With r²SCAN, we obtain for Cs2BeGeO4 (No. 216) a mass per unit volume of 5.46 g/cm^3 and an energy of cohesion of 4.62 eV per atom.